compound  space group  case  theory  remark  result
Cd8PS5Te2  P1  close pair  TM  doubtful: it includes the strain energy of another functional's geometry  defect pairing energy (negative when pairing is favourable) -0.239 eV
(101)-oriented RuCu₂Al₃ surface  P4/mmm, no. 123  t_film = 14.2 Å  DFT (PBEsol)  -  E_vac − EF 4.51 eV
InAl₇P₂As₆  Pm, no. 6  Al-site Ga (GaAl) (site 6 of 7), 1 of 14 replaced  SevenNet-0 (machine-learned potential)  -  energy of substitution 0.25 eV
Ru₂Co₃Ni₂  R3m, no. 160  -  PET-OMat-S (machine-learned potential)  -  VRH shear modulus G 109.5 GPa; Young's modulus E in the Hill approximation 276.9 GPa; elastic constant C11 383.6 GPa; elastic constant C12 138.7 GPa; elastic constant C13 90.60 GPa; elastic constant C33 365.3 GPa
WCo5Pt6  Cmmm  -  r²SCAN+rVV10  -  average DOS within approximately ±0.4 eV of the Fermi level 0.693 states/eV per atom; spin polarization around the Fermi energy -39.89 %; maximum spin magnetic moment on a single atom 2.192 μB
TiIrAl₅  P4/mmm, no. 123  Ir-site Ru (RuIr), 1 of 4 replaced  HSE06 hybrid DFT  -  average DOS within approximately ±0.4 eV of the Fermi level 0.291 states/eV per atom
AuAsTe  P1̄, no. 2  neutral H interstitial (Hᵢ), supercell size: 30 atoms, reference: pure elements  BEEF-vdW  doubtful: it includes the strain energy of another functional's geometry  E_f 0.76 eV
(010)-oriented Ti₃Ru surface  Cmcm, no. 63  t_film = 13.3 Å  r2SCAN meta-GGA  -  calculated Eg 0.00 eV
(100)-oriented Tl₂MnSiSe₄ surface  I4̄2m, no. 121  t_film = 4.0 Å  r2SCAN meta-GGA  not the ground state  surface formation energy 0.25 J m-2
ZnInAsTe  R3m  (11-20) surface, 6.4 Å film  r²SCAN+rVV10  -  surface formation energy 0.60 J m-2
CaNiCN  -  (100)-oriented slab, ~9 Å thick, indexed on the ordered crystal's axes  MS-B86bl  -  E_vac − EF 2.65 eV
CaCu₃Ir₄O₁₂  Im3̄, no. 204  Cu-site Au (AuCu), 1 of 6 replaced  PBEsol+U  -  average DOS within approximately ±0.4 eV of the Fermi level 0.664 states/eV per atom
SrGa5  P6/mmm  (11-20) surface, 6.8 Å film  HSE06 hybrid DFT  -  average DOS within approximately ±0.2 eV of the Fermi level 0.235 states/eV per atom
Ta6W5Al  Immm  -  PET-OMat-S (machine-learned potential)  without LO-TO splitting  ω_max(Γ) 301 cm⁻¹
SrCa₃AgPd₃  Pmm2, no. 25  -  DFT (PBEsol)  -  mean atomic volume 22.6 A^3/atom
MoSeTe  P63mc  sheet, 4 layers  vdW-DF3-opt1  -  calculated Eg 0.00 eV